Crystal & Case & Theory & Remark & Relative stacking energy (AbA BcB set to zero) [meV per unit cell] \\
\hline
two-layer MoSSe stack with atomic planes S, Mo, Se, Se, Mo, S from bottom to top, in AbA AbA stacking & -4% in-plane biaxial strain, sites labeled bottom to top, uppercase for anions and lowercase for cations & HSE06-D3(BJ) on r²SCAN+rVV10 geometries & not checked against measurements; sensitive to the layer spacing, which this method didn't relax & 109.88 \\